Calculated properties

Within DFT (PBEsol), MoCu (R3̄m) is found to have an energy of formation of 0.3 eV per atom. Ag₂ZnSnH₈ (P3m1) was studied in AM05 (remark: doubtful: it includes the strain energy of another functional's geometry), where its energy of formation equals 0.5 eV per atom.